Simulation summary

Q: What does DFT (r2SCAN) give for AgSbSSe [R3m]?
A: The heat of formation is -0.1 eV atom⁻¹.

Q: What does DFT (LDA) give for Zr2HfCN2 [#5] (C2 order with 56% unlike pairs) (remark: doubtful: it includes the strain energy of another functional's geometry)?
A: The heat of formation is -2.0 eV atom⁻¹.